Computed values

Cs2CdHgCl6 [Fm-3m, No. 225]; PBEsol (remark: doubtful: the cell and its end members may not have kept one structure); enthalpy of mixing ΔH_mix from the Pm-3m end members CsCdCl3 and CsHgCl3 4.178 meV/atom